Simulation summary

Calculations on C13H14ClN3O2 (P21) with HSE06 yield a theoretical direct gap Eg^dir of 4.46 eV and a theoretical band gap in the presence of spin-orbit coupling of 4.42 eV. Calculations on Cu6GaO8 (Fm-3m) with HSE06 yield a theoretical direct gap Eg^dir of 1.48 eV. Calculations on Cu2B2SeS3 (C2) with HSE06 yield a theoretical direct gap Eg^dir of 2.57 eV and a theoretical band gap in the presence of spin-orbit coupling of 2.57 eV. Calculations on Rb2OsBr2Cl4 (Fmmm) with r²SCAN+rVV10 yield a theoretical direct gap Eg^dir of 0.36 eV and a theoretical band gap in the presence of spin-orbit coupling of 0.40 eV. Calculations on C16H12BrN (C2) with HSE06 yield a theoretical direct gap Eg^dir of 4.78 eV and a theoretical band gap in the presence of spin-orbit coupling of 4.73 eV. With HSE06, we obtain for C4H6Cl2CuN2O2 (Pc) a theoretical direct gap Eg^dir of 3.54 eV. With HSE06, we obtain for Na3DyCl6 (P21/c) (remark: 4f levels left out) a theoretical direct gap Eg^dir of 6.76 eV. With HSE06, we obtain for RbTl(HF2)2 (I422) a theoretical direct gap Eg^dir of 6.74 eV, a theoretical band gap in the presence of spin-orbit coupling of 5.77 eV and a theoretical smallest direct gap including spin–orbit coupling (SOC) of 6.06 eV.